Simulation summary

compound, space group, system, theory, result
C12H10Br2CdN2O4, "P-1, triclinic", constrained to the C12H10Cl2CdN2O4 lattice, HSE06+D3, mean distance to the nearest neighbour 1.271 Å; mean distance from the Br site to its 6 nearest neighbours 2.759 Å
Al4Au3Co, "P-3m1, trigonal", constrained to the CoAu3Sn4 lattice, r²SCAN, mean distance to the nearest neighbour 2.669 Å; mean distance from the Al site to its first shell of neighbours 2.826 Å
K4Cd4As2BiSb, "I4mm, tetragonal", constrained to the K4Mg4As2BiSb lattice, r²SCAN, mean distance to the nearest neighbour 3.081 Å; mean distance from the Cd site to its 4 nearest neighbours 2.904 Å
Ga3In5Te4Se4, "P3m1, trigonal", "ε_biax = -1.5% in the (0001) plane, all other strains zero", HSE06+D3, mean distance to the nearest neighbour 2.640 Å; shortest distance from Ga to its first shell of neighbours 2.538 Å; longest distance from Ga to its first shell of neighbours 2.647 Å
MnNaO2, "P2/c, monoclinic", +1.5% axial strain along [001] at fixed cross-section, GGA-PBEsol, mean distance to the nearest neighbour 2.016 Å; shortest distance from Mn to its first shell of neighbours 1.907 Å; longest distance from Mn to its first shell of neighbours 1.921 Å
stannite CdCu2GeTe4, -, shear strain of +4.5% between the [110] and [001] directions, r²SCAN, mean distance to the nearest neighbour 2.605 Å; shortest distance from Cd to its first shell of neighbours 2.833 Å; longest distance from Cd to its first shell of neighbours 2.849 Å
Mg2As2O7, "C2/m, monoclinic", constrained to the Mg2Ta2O7 lattice, r²SCAN, mean distance to the nearest neighbour 1.797 Å; mean distance from the As site to its 5 nearest neighbours 1.887 Å
6R-TaS2, "R3m, rhombohedral", "ε_biax = -4.5% in the (0001) plane, all other strains zero", r2SCAN+D3(BJ), mean distance to the nearest neighbour 2.432 Å; shortest distance from S to its first shell of neighbours 2.430 Å; longest distance from S to its first shell of neighbours 2.435 Å
AgIn2LaBi2, P-3m1, on the lattice of AgLi2LaBi2, GGA-PBEsol, mean distance to the nearest neighbour 2.938 Å; mean distance from the In site to its 7 nearest neighbours 2.965 Å
AgMg2CaSi, "I4mm, tetragonal", constrained to the BaMg2AgSi lattice, GGA-PBEsol, mean distance to the nearest neighbour 2.799 Å; mean distance from the Ca site to its 16 nearest neighbours 3.589 Å
NbY3O7, "Pnma, orthorhombic", constrained to the La3NbO7 lattice, HSE06, mean distance to the nearest neighbour 2.118 Å; mean distance from the Y site to its first shell of neighbours 2.468 Å
Ni2TiSi3, "R3m, rhombohedral", constrained to the VNi2Si3 lattice, r²SCAN, mean distance to the nearest neighbour 2.316 Å; mean distance from the Ti site to its 10 nearest neighbours 2.581 Å